[PBEsol] Al1 In1 O8 W2 [No. 47] (remark: doubtful: the cell and its end members may not have kept one structure): energy of mixing from WAlO4 and WInO4 in the Pmmm structure = 29.40 meV/atom